Q: What does B3LYP give for Li₂BiNbO₆ (Amm2) (+3% uniaxial strain parallel to [010])?
A: The computed bandgap is 2.2 eV.

Q: What does PBE give for LiScNb₂O₆ (P4/mmm)?
A: The mass density is 4.422 g/cm^3, the average nearest-neighbor distance ⟨dNN⟩ is 2.140 Å, the lattice constant a is 3.978 Å, the c-axis length is 7.919 Å and the mean distance d_avg of the 12 nearest atoms from the Li site is 2.882 Å.

Task: estimate the PBE result for Hf₃ZrSe₈ (C2/m).
Answer: atomic volume 25 Å3/atom

Q: What does PBE+U give for K4Ni3ZnF12 (Im-3m)?
A: The magnetic moment is 0.1 μB/atom.

Task: estimate the LDA result for ReWS4 (P-6m2) (on the lattice of TaWS4).
Answer: computed bandgap 0.0 eV

Q: What does PBE give for Li₂VNbO₆ (R3̄) (lattice parameters set to Li₂TaNbO₆ values)?
A: The computed Eg^dir is 1.257 eV.

Task: estimate the HSE03 result for Al₃P₂As (P3m1).
Answer: computed Eg^dir 2.953 eV

Q: What does PBE give for TiPtAl₂ (Fm3̄m) (+1% uniaxial strain parallel to [110])?
A: The atomic volume is 15 Å3/atom.

When unstrained BiOBr (P4/nmm) is measured, the band gap is 2.75 eV (indirect).
Task: estimate the optB88-vdW result for tetragonal BiOBr (-0.75% uniaxial strain parallel to [100]).
Answer: computed bandgap 2.1 eV

Q: What does MACE-MPA-0 (machine-learned potential) give for ScTaO₄ (Cmmm)?
A: The frequency of the lowest Γ-point optical mode (negative values denote imaginary frequencies) is 16.17 cm^-1.

Task: estimate the rSCAN result for a freestanding sheet of TiSe₂.
Answer: average DOS within approximately ±0.2 eV of the Fermi level 0.187 states/eV per atom

Q: What does vdW-DF-cx give for LaIrGe (I4₁md)?
A: The enthalpy of formation is -0.8 eV/atom.

Task: estimate the LDA result for Sr₃MgNb₂O₉ (P3̄m1) (remark: doubtful: it includes the strain energy of another functional's geometry).
Answer: enthalpy of formation -3.4 eV/atom

Q: What does WC give for ScYAlN₃ (P3m1) (remark: doubtful: the gap is so narrow that the bands may be inverted)?
A: The me* is 0.27 m₀.

Q: What does PET-OMat-S (machine-learned potential) give for D03 Fe₃Ga (Fm3̄m)?
A: The GH is 38.15 GPa, the VRH-averaged elastic modulus E is 102.0 GPa, the C11 is 105.2 GPa, the C12 is 103.7 GPa, the C44 is 123.6 GPa and the Hill-averaged Poisson ratio is 0.337.

Task: estimate the HSE06@PBE result for BaSrHf2O6 (Fm-3m) (-3% biaxial strain in the (001) plane).
Answer: computed bandgap 5.4 eV

Task: estimate the TPSS result for ZrSiC2 (Cm).
Answer: orientationally averaged effective hole mass (harmonic average) 0.523 m₀

Task: estimate the PBE+D3(BJ) result for NbW₃S₇Se (Pm) (+1% uniaxial strain parallel to [100]).
Answer: average DOS within approximately ±0.4 eV of the Fermi level 0.231 states/eV per atom, energy relative to the unstrained structure 1.048 meV per atom and σ_uniaxial (tensile > 0) 2.080 GPa

Task: estimate the PW91 result for Lu2ScZn9 (P-3m1).
Answer: average DOS within approximately ±0.4 eV of the Fermi level 0.679 states/eV per atom

As measured, BaTiO3 (Pm-3m) has a band gap of 3.41 eV (thermal gap from high-temperature equilibrium conductivity (above 600 C), conductivity minimum vs PO2).
Task: estimate the GW (G0W0 from PBEsol) result for cubic perovskite BaTiO₃.
Answer: computed bandgap 3.1 eV

Task: estimate the PBE+D3(BJ) result for 1T-HfSe2 (P-3m1) (-1.5% uniaxial strain along [11-20]) (remark: without LO-TO splitting).
Answer: highest Γ-point phonon frequency 223 cm^-1

Task: estimate the LDA result for Ce₃Ga (Pm3̄m) (under 0.5 GPa pressure).
Answer: frequency of the lowest Γ-point optical mode (negative values denote imaginary frequencies) 39.51 cm^-1

Q: What does WC give for bcc Nb ((001) in-plane biaxial strain of -0.75%)?
A: The average DOS within approximately ±0.2 eV of the Fermi level is 1.463 states/eV per atom and the Fermi-surface average of vF is 5.778 10⁵ m/s.

Experimentally, CuCl (F-43m) has a band gap of 3.3 eV (approximate).
Task: estimate the r2SCAN result for wurtzite CuCl (P63mc).
Answer: computed bandgap 1.2 eV